Calculations on Ag diffusion by exchange with a vacancy in Ti₂CN in No. 141 (atomically ordered alloy, impurity substituting for titanium and paired with a vacant titanium site) with RPBE on r2SCAN geometries (remark: the same calculation in r2SCAN missed its lab check; diffusion in real samples may be far faster) yield an activation energy for diffusion including the vacancy formation energy relative to bulk titanium of 8.49 eV.
Calculations on Co diffusion by exchange with a vacancy in tungsten carbide in No. 187 (W sublattice, paired with V_W, rich limits at the elemental references or the onset of spontaneous vacancy formation, other compounds not considered) with PBEsol on r2SCAN geometries (remark: the same calculation in r2SCAN missed its lab check; diffusion in real samples may be far faster) yield an activation energy of diffusion with equilibrium vacancies, W-rich of 10.02 eV and an activation energy of diffusion with equilibrium vacancies, C-rich of 9.52 eV.
With PBEsol on r2SCAN geometries, we obtain for Ag migration by the vacancy mechanism in HfN in Fm-3m (on N's site, paired with a vacancy of N, rich limits set by the pure elements or spontaneous vacancies, ignoring other compounds) (remark: the same calculation in r2SCAN missed its lab check; diffusion in real samples may be far faster) an activation energy of diffusion with equilibrium vacancies, Hf-rich of 3.20 eV and an activation energy of diffusion with equilibrium vacancies, N-rich of 5.09 eV.
Calculations on Ge diffusion by exchange with a vacancy in copper dialuminide in No. 140 (Al sublattice, paired with V_Al, rich limits at the elemental references or the onset of spontaneous vacancy formation, other compounds not considered) with PBEsol on r2SCAN geometries (remark: the same calculation in r2SCAN missed its lab check; diffusion in real samples may be far faster) yield an activation energy of diffusion with equilibrium vacancies, Cu-rich of 1.88 eV and an activation energy of diffusion with equilibrium vacancies, Al-rich of 2.14 eV.
Calculations on Ga diffusion by exchange with a vacancy in nickel monoaluminide in No. 221 (Ni sublattice, paired with V_Ni, rich limits at the elemental references or the onset of spontaneous vacancy formation, other compounds not considered) with optB86b-vdW on r2SCAN geometries (remark: the same calculation in r2SCAN missed its lab check; an upper bound; diffusion in real samples may be far faster) yield an activation energy of diffusion with equilibrium vacancies, Ni-rich of 3.54 eV and an activation energy of diffusion with equilibrium vacancies, Al-rich of 2.48 eV.
Calculations on Al diffusion by exchange with a vacancy in iridium oxide in No. 136 (Ir sublattice, paired with V_Ir, rich limits at the elemental references or the onset of spontaneous vacancy formation, other compounds not considered) with RPBE on r2SCAN geometries (remark: the same calculation in r2SCAN missed its lab check; diffusion in real samples may be far faster) yield an activation energy of diffusion with equilibrium vacancies, Ir-rich of 6.32 eV and an activation energy of diffusion with equilibrium vacancies, O-rich of 4.49 eV.
Calculations on Hf migration by the vacancy mechanism in Mo in Im-3m (on Mo's site, paired with a vacancy of Mo) with optB86b-vdW on r2SCAN geometries (remark: the same calculation in r2SCAN missed its lab check on differences between solutes) yield an activation energy for diffusion including vacancy formation, thermal equilibrium vacancies of 4.08 eV and a Q at fixed vacancy concentration of 1.18 eV.
Calculations on Ag migration by the vacancy mechanism in NiSi in Pnma (on Ni's site, paired with a vacancy of Ni, axes b < a < c, rich limits set by the pure elements or spontaneous vacancies, ignoring other compounds) with PBEsol on r2SCAN geometries (remark: the same calculation in r2SCAN missed its lab check; an upper bound; diffusion in real samples may be far faster) yield an activation energy of diffusion with equilibrium vacancies, Ni-rich of 4.46 eV and an activation energy of diffusion with equilibrium vacancies, Si-rich of 3.28 eV.
Calculations on In diffusion by exchange with a vacancy in scandium trialuminide in No. 221 (Al sublattice, paired with V_Al, rich limits at the elemental references or the onset of spontaneous vacancy formation, other compounds not considered) with PBEsol on r2SCAN geometries (remark: the same calculation in r2SCAN missed its lab check; diffusion in real samples may be far faster) yield an activation energy of diffusion with equilibrium vacancies, Al-rich of 2.46 eV and an activation energy of diffusion with equilibrium vacancies, Sc-rich of 1.83 eV.
With RPBE on r2SCAN geometries, we obtain for Si migration by the vacancy mechanism in TiB2 in P6/mmm (on Ti's site, paired with a vacancy of Ti, rich limits set by the pure elements or spontaneous vacancies, ignoring other compounds) (remark: the same calculation in r2SCAN missed its lab check; may not be converged with the cell's size; an upper bound; diffusion in real samples may be far faster) an activation energy of diffusion with equilibrium vacancies, Ti-rich of 8.81 eV and an activation energy of diffusion with equilibrium vacancies, B-rich of 5.70 eV.
With RPBE on r2SCAN geometries, we obtain for Si migration by the vacancy mechanism in TiAlN2 in I41/amd (an ordered alloy, on N's site, paired with a vacancy of N) (remark: the same calculation in r2SCAN missed its lab check; diffusion in real samples may be far faster) a Q with thermal equilibrium vacancies (relative to N₂) of 5.47 eV.
Calculations on Ru diffusion by exchange with a vacancy in zirconium carbide in No. 225 (C sublattice, paired with V_C, rich limits at the elemental references or the onset of spontaneous vacancy formation, other compounds not considered) with r²SCAN (remark: this method missed its lab check; diffusion in real samples may be far faster) yield an activation energy of diffusion with equilibrium vacancies, Zr-rich of 1.78 eV and an activation energy of diffusion with equilibrium vacancies, C-rich of 2.92 eV.